{"compound": "GaZnAgTe3", "space_group": "Cm", "system": "at T = 300 K", "method": "r²SCAN+rVV10", "median free path (heat carriers) [nm]": 72, "median speed (heat carriers) [km/s]": 1.7, "median lifetime (heat carriers) [ps]": 32}
{"compound": "NiSiSe3", "space_group": "C2/m", "system": "at T = 300 K", "method": "r²SCAN+rVV10", "median free path (heat carriers) [nm]": 38, "median speed (heat carriers) [km/s]": 2.4, "median lifetime (heat carriers) [ps]": 15}
{"compound": "MgGa2Se2S2", "space_group": "R-3m", "system": "at 300 K", "method": "r²SCAN+rVV10", "median free path (heat carriers) [nm]": 75, "median speed (heat carriers) [km/s]": 2.4, "median lifetime (heat carriers) [ps]": 30}
{"compound": "PbO (plumbous oxide)", "space_group": "Pnma", "system": "at T = 300 K", "method": "r²SCAN+rVV10", "median free path (heat carriers) [nm]": 9.6, "median speed (heat carriers) [km/s]": 1.8, "median lifetime (heat carriers) [ps]": 6.0}